CrAlGe (#43) by DFT (r2SCAN) -> imaginary part of the interband dielectric function at 0.5 eV 39, imaginary part of the interband dielectric function at 0.75 eV 32, imaginary part of the interband dielectric function at 1 eV 19, imaginary part of the interband dielectric function at 1.25 eV 19, imaginary part of the interband dielectric function at 1.5 eV 24, imaginary part of the interband dielectric function at 2 eV 17
La2NiPtSi4 (#38) by DFT (r2SCAN) -> ωp 3.42 eV, root mean square (RMS) electron velocity on the Fermi surface 4.04 ×10⁵ m/s, ρ0λ product 18.8 ×10⁻¹⁶ Ω m², minimum plasma frequency 3.27 eV, largest intraband plasma frequency 3.52 eV, best-axis ρλ 16.6 ×10⁻¹⁶ Ω m²